Simulation summary

DFT (PBEsol) gives the band of the wag of SiH2 bonded to Cl and Si (one mode per cell) at the reacting site after the step SiH2Cl2(g) → SiH2Cl* + Cl* (at two bonded surface atoms (bare Si and bare Si)) on otherwise H-saturated Si(110) surface (cell area 1.3 nm²) (remark: not checked against measurements; the product may have lower forms; rough, from few k-points) an IR intensity per cell summed over both in-plane directions of 28 km/mol.